Calculated properties

With PBEsol on HSE06 geometries, we obtain for the scandium–carbon complex (ScHf–CO) in ordered Hf0.5Zr0.5O2 [No. 7] (polar orthorhombic phase, Hf and Zr in alternate (001) planes, charge 0, spin 1/2, on the O site with 2 Hf and 1 Zr at a mean 2.11 Å, about C1 symmetry, nucleus: Sc with 6 O at 2.03 to 2.28 Å and 1 C at 2.26 Å, part of the defect, 2.26 Å from the atom with the most spin) (remark: this charge is never the stable one) a site spin magnetisation (Voronoi-cell integration) of 0.008 electrons. Calculations on C on Si's site next to S on C's site in 4H-SiC [P63mc] (4H polytype, charge +1, spin 1/2, on the hexagonal site of C and the quasi-cubic site of Si, about Cs symmetry, nucleus: Si with 4 C at 1.87 to 1.95 Å, 3.06 Å from the atom with the most spin, mean of 2 alike) with HSE06 yield a site spin magnetisation (Voronoi-cell integration) of 0.016 electrons, a net s-electron spin within the atom's projector augmented-wave sphere of 0.002 electrons, a site-projected net spin of p character (PAW sphere) of 0.004 electrons and a d-orbital spin population in the atom's PAW sphere of 0.002 electrons. With r2SCAN on HSE06 geometries, we obtain for Al on Hf's site next to Al on Hf's site in HfO2 [Pca21] (charge -1, spin 1/2, about C1 symmetry, nucleus: Hf with 7 O at 2.05 to 2.31 Å, 3.56 Å from the atom with the most spin) (remark: this charge is never the stable one; the electron may be partly the host's own) a site spin magnetisation (Voronoi-cell integration) of 0.001 electrons. Calculations on N on O's site next to interstitial Cu in α-Al2O3 [R-3c] (charge +3, spin 3/2, about C1 symmetry, nucleus: N with 1 Cu at 1.93 Å and 4 Al at 1.96 to 2.27 Å, part of the defect and with the most spin) with r2SCAN on HSE06 geometries yield a site spin magnetisation (Voronoi-cell integration) of 1.009 electrons. Calculations on Hf on Al's site next to Sc on Al's site in wurtzite AlN [P63mc] (charge 0, spin 1/2, about C1 symmetry, nucleus: Sc with 4 N at 2.05 to 2.11 Å, part of the defect and with the most spin) with r2SCAN on HSE06 geometries yield a site spin magnetisation (Voronoi-cell integration) of 0.301 electrons.